Cr₂BeB₃ (space group P6₃/mmc) by r2SCAN -> volume per atom 7.4 A^3/atom
SrRhF₇ (space group P-1) by r2SCAN -> calculated bandgap 0.40 eV